{"compound": "precursor complex for gas-phase conversion of HfI4 and Si(CH3)(OSiH3)3 into Hf(CH3)I3 and SiI(OSiH3)3", "system": "singlet; second reactant: a molecular model of a methyl; surface modeled: a low-k organosilicate", "method": "PBE0-D3(BJ)//ωB97X-D3(BJ)", "remark": "not checked against measurements", "enthalpy at 298 K relative to the separated reactants [kJ/mol]": -32.8}
{"compound": "an intermediate of the gas-phase ligand exchange MoOCl4 + BH3 → MoH(O)Cl3 + BH2Cl", "system": "singlet, with both the old and the new bonds", "method": "ωB97M-V//ωB97X-D3(BJ)", "remark": "not checked against measurements", "enthalpy at 298 K relative to the separated reactants [kJ/mol]": -68.9}